Simulation summary

With PET-OMat-S (machine-learned potential), we obtain for PdPt5Ge3 (Amm2) (remark: doubtful: the cell and its end members may not have kept one structure) a formation energy referenced to the P$\bar{6}$2m phases of Pt$_2$Ge and Pd$_2$Ge of -19.24 meV per atom.